Simulation summary

Calculations on MoPt3 (space group Pm-3m) with DFT-r2SCAN yield a magnetization M of 0.52 Bohr magnetons per atom.
With r²SCAN, without spin-orbit coupling, at 300 K, we obtain for α-PbO2-type GeO2 (space group Pbcn) an electron density-of-states effective mass of 0.25 m_0 and a m*_DOS,h of 4.84 m_0.
Calculations on cobalt replacing yttrium (Co(Y)) in YSc3O6 (space group Ia-3) with the study of a defect (r²SCAN, against HSE06's band edges) yield a defect formation energy for a midgap Fermi level, minimized over the allowed atomic chemical potentials of 0.63 eV.
With r²SCAN+U, we obtain for K2NiO2 (space group I4/mmm) an E_f of -1.29 eV atom⁻¹.